Computed values

crystal	symmetry	theory	remark	result
tetragonal FrI₂F	No. 123	r2SCAN+rVV10	-	average atomic basin volume of francium from Bader analysis 40.6 Å³; average atomic basin volume of iodine from Bader analysis 46.4 Å³; average atomic basin volume of fluorine from Bader analysis 15.1 Å³
tetragonal AgCuRuF₆	No. 102	DFT (r2SCAN)	-	mean Bader charge on silver atoms 0.86 e; mean Bader charge on copper atoms 1.17 e; mean Bader charge on ruthenium atoms 1.99 e; mean Bader charge on fluorine atoms -0.67 e
tetragonal Ba₂Ag₃In₄Sn	No. 115	DFT (r2SCAN)	-	volume 27.6 A^3/atom
LiZn4P3	R-3m	r2SCAN + spin-orbit coupling	-	r2SCAN-calculated gap including spin-orbit effects 0.66 eV
cubic Cr₂Ir	No. 227	DFT (r2SCAN)	-	number of electrons in occupied 3d states per Cr atom 5.2; occupied Cr 3d band center relative to the Fermi level -2.68 eV; number of electrons in occupied 5d states per Ir atom 7.9; occupied Ir 5d band center relative to the Fermi level -3.80 eV
tetragonal VSe₂O₆	No. 103	r2SCAN+U	-	ΔEf -1.39 eV/atom
KRhPu2S4	Cmcm	DFT (r2SCAN)	-	theoretical band gap including spin-orbit coupling 0.00 eV
Hf2Ni2Al	Cmmm	DFT (r2SCAN)	-	400–700 nm absorption cross section per volume of a sphere in water in the small-particle limit 15 μm²/μm³; 700–1350 nm absorption cross section per volume of a sphere in water in the small-particle limit 5.0 μm²/μm³
tetragonal Mg₂TiFeRh₄	No. 123	DFT (r2SCAN)	-	number of electrons in occupied 3d states per Ti atom 2.7; occupied Ti 3d band center relative to the Fermi level -2.54 eV; number of electrons in occupied 3d states per Fe atom 6.4; occupied Fe 3d band center relative to the Fermi level -3.72 eV; number of electrons in occupied 4d states per Rh atom 8.6; occupied Rh 4d band center relative to the Fermi level -2.57 eV
Rb3NdTm2Te6	C2/m	r2SCAN+rVV10 shifted to the HSE06 gap	4f levels left out	theoretical absorption threshold measured from the band-gap energy 0.90 eV; direct-transition absorption onset at α = 10 × 10⁴ cm⁻¹ 2.94 eV; 589 nm absorption coefficient due to k-conserving transitions 0.00 per μm; ideal solar cell efficiency for a 0.5 μm thick absorber with direct absorption only 4.4 %
orthorhombic TlLaZnTe₃	No. 63	r2SCAN+rVV10	-	nearest-neighbour bond length d(Zn–Te) 2.65 Å; nearest-neighbour bond length d(La–Te) 3.20 Å; nearest-neighbour bond length d(Tl–Te) 3.48 Å
tetragonal CsAt₂F	No. 123	r2SCAN+rVV10	-	EFG Vzz (Cs) 4.73 ×10²¹ V/m²; asymmetry parameter η of the Cs EFG tensor 0.00; size of the Cs NMR quadrupolar coupling CQ 0.392 MHz; highest zero-field quadrupole resonance frequency of the Cs nuclei 0.084 MHz; EFG Vzz (At) 277 ×10²¹ V/m²; asymmetry parameter η of the At EFG tensor 0.00
triclinic cesium tetramolybdate	No. 2	DFT (r2SCAN)	-	splitting of the top two valence bands 0.00 eV
Li4AgCrCl8	Cmmm	r2SCAN+U	-	hole effective mass along the c axis 0.96 m0; hole mass along the a-axis 4.9 m0; b-axis hole mass mh,b 18 m0
hexagonal La₃NiPd₂Sn₃	No. 189	DFT (r2SCAN)	-	ε2^inter(0.5 eV) 16; ε2^inter(0.75 eV) 52; ε2^inter(1 eV) 37; ε2^inter(1.25 eV) 25; ε2^inter(1.5 eV) 29; ε2^inter(2 eV) 19
monoclinic TaP₂NCl₁₂	No. 15	r2SCAN+rVV10	-	volume 25.6 A^3/atom